DFT results

* Cs2ThBrCl5 (I4mm): r2SCAN+rVV10 shifted to the HSE06 gap static refractive index n(0) 1.73, electronic part of the relative permittivity (ε_el) 2.99, refractive index at 589 nm 1.75, long-wavelength refractive-index anisotropy 0.011, birefringence at 589 nm 0.013, Abbe no. 40
* tin vanadium fluoride Sn2VF6 (C2/c): r2SCAN+U shifted to the HSE06 gap static refractive index n(0) 1.81, electronic part of the relative permittivity (ε_el) 3.28, refractive index at 589 nm 1.88, long-wavelength refractive-index anisotropy 0.026, birefringence at 589 nm 0.053, direct optical absorption onset E_onset at 1 μm⁻¹ 2.71 eV
* strontium cerium technetium nitride SrCeTcN4 (P2_1/m): r2SCAN shifted to the HSE06 gap static refractive index n(0) 2.52, electronic part of the relative permittivity (ε_el) 6.37, refractive index at 589 nm 2.83, long-wavelength refractive-index anisotropy 0.214, birefringence at 589 nm 0.695, direct optical absorption onset E_onset at 1 μm⁻¹ 1.90 eV
* K3DyV2O8 (P-3m1): r2SCAN shifted to the HSE06 gap static refractive index n(0) 1.82, electronic part of the relative permittivity (ε_el) 3.32, refractive index at 589 nm 1.86, long-wavelength refractive-index anisotropy 0.072, birefringence at 589 nm 0.076, Abbe no. 29
* CeP2S6 (P4_2/m): r2SCAN+rVV10 shifted to the HSE06 gap static refractive index n(0) 2.58, electronic part of the relative permittivity (ε_el) 6.66, refractive index at 589 nm 2.78, long-wavelength refractive-index anisotropy 0.256, birefringence at 589 nm 0.073, direct optical absorption onset E_onset at 1 μm⁻¹ 1.77 eV
* NiAu2(CN)8·8H2O (P-1): r2SCAN+rVV10 shifted to the HSE06 gap static refractive index n(0) 1.61, electronic part of the relative permittivity (ε_el) 2.58, refractive index at 589 nm 1.62, long-wavelength refractive-index anisotropy 0.197, birefringence at 589 nm 0.208, Abbe no. 49
* francium plutonium chloride Fr2PuCl6 (P-3m1): r2SCAN+rVV10 shifted to the HSE06 gap static refractive index n(0) 1.78, electronic part of the relative permittivity (ε_el) 3.16, refractive index at 589 nm 1.81, long-wavelength refractive-index anisotropy 0.003, birefringence at 589 nm 0.007, Abbe no. 26
* chromium vanadium fluoride CrVF6 (R-3): r2SCAN+U shifted to the HSE06 gap static refractive index n(0) 1.61, electronic part of the relative permittivity (ε_el) 2.58, refractive index at 589 nm 1.63, long-wavelength refractive-index anisotropy 0.013, birefringence at 589 nm 0.016, Abbe no. 32
* MgCr2O6 (C2/m): r2SCAN+U shifted to the HSE06 gap static refractive index n(0) 2.15, electronic part of the relative permittivity (ε_el) 4.63, refractive index at 589 nm 2.28, long-wavelength refractive-index anisotropy 0.163, birefringence at 589 nm 0.195, Abbe no. 9.6
* gadolinium hafnium oxide Gd2HfO5 (Cmcm): r2SCAN shifted to the HSE06 gap static refractive index n(0) 1.90, electronic part of the relative permittivity (ε_el) 3.59, refractive index at 589 nm 1.93, long-wavelength refractive-index anisotropy 0.038, birefringence at 589 nm 0.041, Abbe no. 44
* RbHgRhCl6 (P312): r2SCAN+rVV10 shifted to the HSE06 gap static refractive index n(0) 1.86, electronic part of the relative permittivity (ε_el) 3.46, refractive index at 589 nm 1.92, long-wavelength refractive-index anisotropy 0.071, birefringence at 589 nm 0.088, Abbe no. 20
* CdZn4Se4S (Imm2): r2SCAN shifted to the HSE06 gap static refractive index n(0) 2.43, electronic part of the relative permittivity (ε_el) 5.92, refractive index at 589 nm 2.62, long-wavelength refractive-index anisotropy 0.006, birefringence at 589 nm 0.008, direct optical absorption onset E_onset at 1 μm⁻¹ 2.35 eV
* PbBiBS4 (P2_1): r2SCAN+rVV10 shifted to the HSE06 gap static refractive index n(0) 2.81, electronic part of the relative permittivity (ε_el) 7.91, refractive index at 589 nm 3.10, long-wavelength refractive-index anisotropy 0.338, birefringence at 589 nm 0.498, Abbe no. 7.4
* CaLuCuSe2S (Cmcm): r2SCAN shifted to the HSE06 gap static refractive index n(0) 2.61, electronic part of the relative permittivity (ε_el) 6.80, refractive index at 589 nm 2.80, long-wavelength refractive-index anisotropy 0.041, birefringence at 589 nm 0.048, direct optical absorption onset E_onset at 1 μm⁻¹ 2.75 eV
* Zn2GeF6 (P-31m): r2SCAN shifted to the HSE06 gap static refractive index n(0) 1.66, electronic part of the relative permittivity (ε_el) 2.77, refractive index at 589 nm 1.69, long-wavelength refractive-index anisotropy 0.007, birefringence at 589 nm 0.005, Abbe no. 34
* manganese gallium protactinium oxide MnGaPaO5 (C2/c): r2SCAN+U shifted to the HSE06 gap static refractive index n(0) 2.16, electronic part of the relative permittivity (ε_el) 4.68, refractive index at 589 nm 2.24, long-wavelength refractive-index anisotropy 0.105, birefringence at 589 nm 0.107, Abbe no. 21
* Rb4KBr5 (Immm): r2SCAN+rVV10 shifted to the HSE06 gap static refractive index n(0) 1.60, electronic part of the relative permittivity (ε_el) 2.57, refractive index at 589 nm 1.62, long-wavelength refractive-index anisotropy 0.000, birefringence at 589 nm 0.000, Abbe no. 39
* rubidium iron selenide Rb2FeSe2 (Ibam): r2SCAN+rVV10 shifted to the HSE06 gap static refractive index n(0) 2.06, electronic part of the relative permittivity (ε_el) 4.26, refractive index at 589 nm 2.23, long-wavelength refractive-index anisotropy 0.341, birefringence at 589 nm 0.602, direct optical absorption onset E_onset at 1 μm⁻¹ 2.89 eV
* Bi3SCl7 (P3m1): r2SCAN+rVV10 shifted to the HSE06 gap static refractive index n(0) 2.20, electronic part of the relative permittivity (ε_el) 4.84, refractive index at 589 nm 2.31, long-wavelength refractive-index anisotropy 0.103, birefringence at 589 nm 0.121, Abbe no. 15
* cesium lanthanum dysprosium selenide Cs3La2DySe6 (C2/m): r2SCAN+rVV10 shifted to the HSE06 gap static refractive index n(0) 2.25, electronic part of the relative permittivity (ε_el) 5.06, refractive index at 589 nm 2.39, long-wavelength refractive-index anisotropy 0.082, birefringence at 589 nm 0.113, Abbe no. 11
* K3Li2RhF9 (P-3m1): r2SCAN shifted to the HSE06 gap static refractive index n(0) 1.57, electronic part of the relative permittivity (ε_el) 2.47, refractive index at 589 nm 1.70, long-wavelength refractive-index anisotropy 0.013, birefringence at 589 nm 0.150, direct optical absorption onset E_onset at 1 μm⁻¹ 2.22 eV
* cubic yttrium hydride oxide (F-43m): r2SCAN shifted to the HSE06 gap static refractive index n(0) 2.02, electronic part of the relative permittivity (ε_el) 4.10, refractive index at 589 nm 2.07, Abbe no. 31, direct optical absorption onset E_onset at 1 μm⁻¹ 5.46 eV, calculated absorption threshold measured from the band-gap energy 0.49 eV
* calcium vanadium tungsten oxide Ca2VWO6 (C2/m): r2SCAN+U shifted to the HSE06 gap static refractive index n(0) 2.87, electronic part of the relative permittivity (ε_el) 8.26, refractive index at 589 nm 1.26, long-wavelength refractive-index anisotropy 0.244, birefringence at 589 nm 0.482, direct optical absorption onset E_onset at 1 μm⁻¹ 1.44 eV
* C15H18ClNO2 (P-1): r2SCAN+rVV10 shifted to the HSE06 gap static refractive index n(0) 1.72, electronic part of the relative permittivity (ε_el) 2.95, refractive index at 589 nm 1.75, long-wavelength refractive-index anisotropy 0.292, birefringence at 589 nm 0.332, Abbe no. 28
* In2Mo2O7(SeO3)2·H2O (C2/c): r2SCAN shifted to the HSE06 gap static refractive index n(0) 1.97, electronic part of the relative permittivity (ε_el) 3.86, refractive index at 589 nm 2.02, long-wavelength refractive-index anisotropy 0.120, birefringence at 589 nm 0.124, Abbe no. 26
* magnesium zinc vanadium oxide MgZnV2O6 (Cm): r2SCAN+U shifted to the HSE06 gap static refractive index n(0) 1.89, electronic part of the relative permittivity (ε_el) 3.58, refractive index at 589 nm 1.94, long-wavelength refractive-index anisotropy 0.147, birefringence at 589 nm 0.154, Abbe no. 25
* barium zinc phosphide Ba2Zn2P3 (C2/m): r2SCAN+rVV10 shifted to the HSE06 gap static refractive index n(0) 3.22, electronic part of the relative permittivity (ε_el) 10.3, refractive index at 589 nm 3.80, long-wavelength refractive-index anisotropy 0.133, birefringence at 589 nm 0.393, direct optical absorption onset E_onset at 1 μm⁻¹ 0.97 eV
* C18H20Br2N4O6 (P-1): r2SCAN+rVV10 shifted to the HSE06 gap static refractive index n(0) 1.75, electronic part of the relative permittivity (ε_el) 3.05, refractive index at 589 nm 1.79, long-wavelength refractive-index anisotropy 0.437, birefringence at 589 nm 0.500, Abbe no. 22
* MoH2Br8 (C2/m): r2SCAN+rVV10 shifted to the HSE06 gap static refractive index n(0) 2.95, electronic part of the relative permittivity (ε_el) 8.68, refractive index at 589 nm 2.00, long-wavelength refractive-index anisotropy 0.265, birefringence at 589 nm 1.157, direct optical absorption onset E_onset at 1 μm⁻¹ 1.10 eV
* NaCrP2Se6 (C2): r2SCAN+rVV10 shifted to the HSE06 gap static refractive index n(0) 2.69, electronic part of the relative permittivity (ε_el) 7.26, refractive index at 589 nm 3.09, long-wavelength refractive-index anisotropy 0.387, birefringence at 589 nm 0.514, direct optical absorption onset E_onset at 1 μm⁻¹ 2.08 eV
* BaPtIrO6 (P312): r2SCAN shifted to the HSE06 gap static refractive index n(0) 2.67, electronic part of the relative permittivity (ε_el) 7.11, refractive index at 589 nm 3.45, long-wavelength refractive-index anisotropy 0.471, birefringence at 589 nm 2.290, direct optical absorption onset E_onset at 1 μm⁻¹ 1.51 eV
* rubidium calcium manganese fluoride Rb3CaMn2F9 (P-3m1): r2SCAN+U shifted to the HSE06 gap static refractive index n(0) 1.48, electronic part of the relative permittivity (ε_el) 2.20, refractive index at 589 nm 1.49, long-wavelength refractive-index anisotropy 0.000, birefringence at 589 nm 0.000, Abbe no. 85